DFT results

PdAu8, (110)-cut slab, ~12 Å slab cut parallel to {100} of the cubic parent structure, with Li occupying the outermost Au sites by PBEsol -> mean distance to the nearest neighbour 2.659 Å, height between the outermost atoms 9.363 Å, distance from a replaced site to the nearest atom of the rest of the film 2.543 Å
ordered HfS0.5Se1.5 (space group #10) by HISS+SOC -> mean electron effective mass 0.48 electron masses
Bi3Se3O (space group #176), hydrogen incorporated on the oxygen sublattice (HO), site fraction 1/4 by r2SCAN -> lattice constant a 8.672 Å, lattice constant c 6.096 Å, mean distance from the doped site to its 3 nearest neighbours 2.237 Å, change in volume per atom -0.695 %
BaLaMn2S5 (space group #123), neutral sulfur-on-manganese antisite defect (SMn), vs. pure elements, 36 atoms/cell by PET-OMat-S (machine-learned potential) (remark: not the ground state) -> formation energy 1.06 eV